First-principles data

Calculations on one N atom replacing one O atom in amorphous In-Ga-Zn oxide (In:Ga:Zn atomic ratio 3:1:1) with HSE06 (relaxed in HSE06) (remark: a learned potential made the glass; not checked against measurements, and a related check on crystals missed) yield a standard deviation across sites of the reaction energy ΔE for V_O (q = 0) + ½N2 → filled vacancy (q = -1) at EF = E_CBM of 0.59 eV.

With r2SCAN+rVV10, we obtain for layered Y-doped Pca2₁ HfO2, Y on 6.25% of cation sites filling adjacent cation planes ⊥ b in turn, with compensating vacancies on 1.56% of O sites (unstrained Hf30Y2O63 supercell) a lattice parameter a of 5.246 Å, a unit-cell edge b of 5.034 Å and a unit-cell dimension along the c axis of 5.069 Å.

Calculations on a Ga atom (bonded to 4 O at 1.83 to 1.88 Å) in amorphous Ga-Zn oxide (Ga:Zn = 1:1) (defect-free, quenched sample 2) with HSE06 on r2SCAN geometries (remark: such values missed their lab check; a learned potential made the glass) yield a quadrupole interaction constant C_Q of the ⁷¹Ga nucleus of 14.3 MHz.

Calculations on the [Sc(C2H5O7P2)(OH)(H2O)3]⁻ anion in water (octahedral, singlet, ligand bound by 2 phosphoryl O, protonated at alcohol O and phosphoryl O; ligand, in any protonation state: 1-hydroxyethane-1,1-diphosphonate) with ωB97M-V/SMD//B3LYP-D4 with 12 explicit outer waters yield a summed IAO partial charge of the outer waters of -0.16 e.

With HSE06, we obtain for interstitial H near the a-SiO2/a-InGaZnO4 interface (distance to interface 2 = 1.9 Å, in a-InGaZnO4, CN(O) = 1 at q = +1, CN(O) = 1 at q = -1) (remark: one site in one model; the H stays a proton, with its electrons on the stack's own atoms) a net magnetic moment (spin only) in charge state -1 of 0.00 μB, a shortest bond length of the H atom, to O, charge state -1 of 0.994 Å and a partial charge of the hydrogen atom from intrinsic atomic orbitals, charge state -1 of 0.38 e.

Calculations on an N atom (in C3H8HfN; bonded to 2 C and Hf) of the adsorbed product of the step O-H* + (O)2Hf(NEtMe)2* → (O)3Hf(NEtMe)* + HNEtMe (earlier: Hf(NEtMe)4 binds at O-H and loses NEtMe as HNEtMe, then the grafted group loses NEtMe as HNEtMe to another O-H) on hydroxylated α-Al2O3(0001), with 15.3 bridging OH per nm² (coverage 0.73 per nm²) with r2SCAN ΔSCF on r2SCAN+rVV10 geometries (remark: not checked against measurements; the product may have lower forms) yield a ΔBE(N 1s) relative to N bonded to 2 C and 1 Hf in Hf(NEtMe)4(g) of -1.12 eV, an initial-state term ΔE_init of the N 1s binding-energy shift from N with 2 C and one Hf as nearest neighbours in Hf(NEtMe)4 vapour of -0.63 eV and a screening contribution to the N 1s binding energy shift with respect to N bound to 2 C and Hf in gaseous TEMAH of -0.49 eV.

Calculations on transition state 3 of the GeHF2-SiH3 + OH⁻ reaction in water (Ge–Si scission pathway, cluster model of SiGe) (3 further explicit waters, etchant at 1 mol/L, associative path; at this point: H transfer) with ωB97M-V/SMD//B3LYP-D4 yield an IAO charge on the central Ge atom of 1.59 e and an IAO charge on the leaving Si of -0.10 e.

Calculations on Ni at the Zr position in baddeleyite (O2Zr) (ground-state configuration in each charge state) with DD-r2SCAN (remark: the supercell may bias an open shell's anisotropy; not checked against measurements) yield a slope of defect formation energy vs. (001) biaxial tensile strain, charge state -2, Fermi level at VBM of -30 meV/% and a ∂E_form/∂ε for [100] uniaxial loading with free lateral relaxation, tensile strain positive, charge -2, Fermi energy at the VBM of -90 meV/%.